First-principles data

BLYP predicts that neutral antisite Co on the Hf sublattice (CoHf) in HfCo2 in Fd-3m (24-atom cell, Hf-rich) (remark: doubtful: it includes the strain energy of another functional's geometry) has a defect formation energy of 0.88 eV. LDA predicts that a neutral N interstitial (N_i) in zirconium nitride in I4/mmm (under -0.75% of biaxial strain in the (001) plane, 32-atom cell, Zr-rich) (remark: doubtful: it includes the strain energy of another functional's geometry) has a defect formation energy of 6.54 eV. WC gives a neutral Cl vacancy defect (VCl) in lithium chloride in Immm (under +1.5% of biaxial strain in the (110) plane, 54-atom cell, Cl-rich) a defect formation energy of 4.93 eV. MACE-MPA-0 (machine-learned potential) gives a neutral Si interstitial (Si_i) in ordered Si0.5Ge0.5 in P3m1 (36-atom cell, Si-rich) a defect formation energy of 2.29 eV.